Computed values

Within LDA, TeS [P63/mmc] (remark: doubtful) is found to have a ⟨v<sub>F</sub>⟩ of 6.419 10⁵ m/s. Within LDA (VWN), Zn3Ge [Pm-3m] (remark: doubtful) is found to have a ⟨v<sub>F</sub>⟩ of 12.47 10⁵ m/s. Within HSE, TiNbGaAl [Pmmm] (-1% isotropic strain within the (100) plane) is found to have a ⟨v<sub>F</sub>⟩ of 6.609 10⁵ m/s, a strain energy E<sub>s</sub> of 1.874 meV per atom and a ⟨σ<sub>∥</sub>⟩ (tension positive) of -1.809 GPa. hcp Al [P63/mmc] (+1.6% uniaxial strain along [0001]) was studied in HSE, where its ⟨v<sub>F</sub>⟩ equals 16.42 10⁵ m/s and its uniaxial stress σ (positive in tension) equals 2.511 GPa. MoNiCu<sub>2</sub> [P4mm] was studied in LDA, where its ⟨v<sub>F</sub>⟩ equals 3.780 10⁵ m/s. Within rVV10, AgAl [I4<sub>1</sub>/amd] (lattice parameters set to AgIn values) (remark: doubtful) is found to have a ⟨v<sub>F</sub>⟩ of 9.883 10⁵ m/s. L12 TiPd<sub>3</sub> (-1.5% isotropic strain within the (111) plane) was studied in HISS, where its ⟨v<sub>F</sub>⟩ equals 3.422 10⁵ m/s, its strain energy E<sub>s</sub> equals 8.700 meV per atom and its ⟨σ<sub>∥</sub>⟩ (tension positive) equals -6.543 GPa. TaNi<sub>2</sub>Al [P4/mmm] was studied in LDA (remark: doubtful), where its ⟨v<sub>F</sub>⟩ equals 4.387 10⁵ m/s. Zr<sub>2</sub>AgCd [P4/mmm] (lattice parameters set to Zr<sub>2</sub>AgZn values) was studied in LDA (VWN), where its ⟨v<sub>F</sub>⟩ equals 3.601 10⁵ m/s. AlGeS<sub>2</sub> [R-3m] (lattice parameters set to AlSnS<sub>2</sub> values) was studied in optB88-vdW, where its ⟨v<sub>F</sub>⟩ equals 4.400 10⁵ m/s. Within r²SCAN, MgYAuGa [F-43m] (+2% uniaxial strain along [110], other dimensions held) is found to have a ⟨v<sub>F</sub>⟩ of 8.766 10⁵ m/s, a strain energy E<sub>s</sub> of 3.133 meV per atom and a uniaxial stress σ (positive in tension) of 2.379 GPa. Within optB86b-vdW, PtRhIn<sub>2</sub> [P4/mmm] (remark: doubtful) is found to have a ⟨v<sub>F</sub>⟩ of 6.098 10⁵ m/s. NiAs-type scandium monotelluride (+1% [1-100] uniaxial strain) was studied in GGA-PBEsol (remark: doubtful), where its ⟨v<sub>F</sub>⟩ equals 3.075 10⁵ m/s. DyCuP<sub>2</sub> [I-4m2] was studied in GGA-PBEsol, where its ⟨v<sub>F</sub>⟩ equals 0.919 10⁵ m/s, its degree of spin polarisation around E<sub>F</sub> equals -88.25 % and its maximum site-projected spin moment equals 4.588 μB. Within HISS+SOC, WPt2 [I4/mmm] (remark: doubtful) is found to have a ⟨v<sub>F</sub>⟩ of 3.346 10⁵ m/s. WTa [Fd-3m] (lattice parameters set to WMo values) was studied in LDA (remark: doubtful), where its ⟨v<sub>F</sub>⟩ equals 7.948 10⁵ m/s. Within LDA, Bi2Pt [Fm-3m] (remark: doubtful) is found to have a ⟨v<sub>F</sub>⟩ of 8.006 10⁵ m/s. HfNbC<sub>2</sub> [R-3m] (+1% isotropic strain within the (11-20) plane) was studied in LDA, where its ⟨v<sub>F</sub>⟩ equals 6.339 10⁵ m/s, its strain energy E<sub>s</sub> equals 4.622 meV per atom and its ⟨σ<sub>∥</sub>⟩ (tension positive) equals 6.279 GPa. BaSrAg [I4mm] was studied in r²SCAN (remark: doubtful), where its ⟨v<sub>F</sub>⟩ equals 3.721 10⁵ m/s. Within HSE, zirconium monosulfide [P4/nmm] (remark: doubtful) is found to have a ⟨v<sub>F</sub>⟩ of 6.225 10⁵ m/s. ScHfCuZn [P4mm] was studied in optB88-vdW (remark: doubtful), where its ⟨v<sub>F</sub>⟩ equals 1.967 10⁵ m/s. Within PBEsol+D3(BJ)+SOC, AlGa [P-6m2] (remark: doubtful) is found to have a ⟨v<sub>F</sub>⟩ of 14.97 10⁵ m/s. Within HSE, Sn<sub>2</sub>AsSe [R-3m] (lattice parameters set to Sn<sub>2</sub>AsTe values) (remark: doubtful) is found to have a ⟨v<sub>F</sub>⟩ of 6.703 10⁵ m/s. Within N12-SX, MgPt<sub>2</sub>In [P4/mmm] (remark: doubtful) is found to have a ⟨v<sub>F</sub>⟩ of 12.13 10⁵ m/s.